Calculations on the Sn-Ga pair (Sn_Si–Ga_Si) in Si (in its lowest form at each charge) with DD-r2SCAN yield a relaxation volume at charge +1, Fermi level at the top of the valence band of 14.6 Å3, a defect relaxation volume in charge state +1 at E_F = E_CBM of 11.9 Å3, a biaxial strain coefficient of the formation energy ((001) plane, tensile strain positive) in charge state +1, Fermi energy at the valence-band maximum of -114 meV/%, a lowest slope of formation energy vs. tensile strain among defect orientations, uniaxial stress along [110], charge +1, Fermi level at the valence band maximum of -108 meV/% and a maximum strain derivative of the defect formation energy over orientations, uniaxial tension along [110], charge state +1, Fermi level at the VBM of 0 meV/%.

With DFT (r2SCAN), we obtain for the H-Mg pair (H_i–Mg_Si) in 4H-SiC (in its lowest form at each charge) (remark: not checked against measurements) a defect relaxation volume for q = 0 of 9.9 Å3, a formation energy sensitivity to equibiaxial tensile strain in the (001) plane for the defect with charge 0, ∂E_form/∂ε of -261 meV/%, a strain sensitivity of the defect formation energy under [100] uniaxial tensile stress, signed minimum over orientations (q = 0) of -135 meV/% and a maximum ∂E_form/∂ε over orientations, uniaxial tension along [100] with lateral relaxation, charge state 0 of -81 meV/%.

With hybrid DFT (HSE06), we obtain for the vacancy-F pair (V_O–F_O) in wurtzite BeO (in the lowest form on its migration path) (remark: a rival form or path lies close; not checked against measurements) a relaxation volume at charge +1, Fermi level at the top of the valence band of 0.2 Å3 and a defect relaxation volume in charge state +1 at E_F = E_CBM of 8.2 Å3.

With DFT (r2SCAN), we obtain for the Cu interstitial (Cu_i) in rutile GeO2 (No. 136) (in the lowest form on its migration path) (remark: a rival form or path lies close; not checked against measurements) a relaxation volume at charge +1, Fermi level at the top of the valence band of 14.0 Å3 and a defect relaxation volume in charge state +1 at E_F = E_CBM of 22.2 Å3.

With DFT (r2SCAN), we obtain for N on O's site next to interstitial Na in α-quartz SiO2 (P3221) (in its lowest form at each charge) (remark: not checked against measurements) a relaxation volume at charge +1, Fermi level at the top of the valence band of 18.0 Å3 and a defect relaxation volume in charge state +1 at E_F = E_CBM of 32.9 Å3.

With DFT (r2SCAN), we obtain for migration of the N interstitial in WSi2 (No. 139) (at the highest saddle for diffusion in three dimensions, N next to 3 Si) (remark: rough, from a coarse k-mesh) a relaxation volume ΔV_rel of 8.9 Å3.

Calculations on the Be interstitial (Be_i) in MgO (in the lowest form on its migration path) with DFT (r2SCAN) (remark: not checked against measurements) yield a relaxation volume at charge +2, Fermi level at the top of the valence band of 11.5 Å3 and a defect relaxation volume in charge state +2 at E_F = E_CBM of 31.1 Å3.

Calculations on F on O's site next to Mg on Al's site in θ-Al2O3 (C2/m) (in its lowest form at each charge) with HSEsol (remark: not checked against measurements) yield a relaxation volume at charge +1, Fermi level at the top of the valence band of 6.5 Å3 and a defect relaxation volume in charge state +1 at E_F = E_CBM of 13.7 Å3.

Calculations on Si vacancy hopping in IrSi (No. 62) (self-diffusion, axes b < a < c) with DFT (r2SCAN) yield a defect relaxation volume in the ground state of -4.6 Å3 and a relaxation volume ΔV_rel at the transition state of -3.1 Å3.

Calculations on the vacancy-Na pair (V_F–Na_Ca) in fluorite CaF2 (in its lowest form at each charge) with DFT (r2SCAN) (remark: not checked against measurements) yield a relaxation volume at charge -1, Fermi level at the top of the valence band of 4.8 Å3 and a defect relaxation volume in charge state -1 at E_F = E_CBM of -6.0 Å3.

With DD-r2SCAN, we obtain for the Li-Lu pair (Li_i–Lu_Hf) in monoclinic HfO2 (No. 14) (in its lowest form at each charge) (remark: not checked against measurements) a defect relaxation volume for q = 0 of 7.3 Å3, a formation energy sensitivity to equibiaxial tensile strain in the (001) plane for the defect with charge 0, ∂E_form/∂ε of -137 meV/% and a strain coefficient of the formation energy for uniaxial stress along [100], tension positive, charge state q = 0 of -70 meV/%.

With DFT (r2SCAN), we obtain for the Cr interstitial (Cr_i) in GaP (in the lowest form on its migration path) (remark: not checked against measurements) a relaxation volume at charge +1, Fermi level at the top of the valence band of 12.4 Å3 and a defect relaxation volume in charge state +1 at E_F = E_CBM of 9.3 Å3.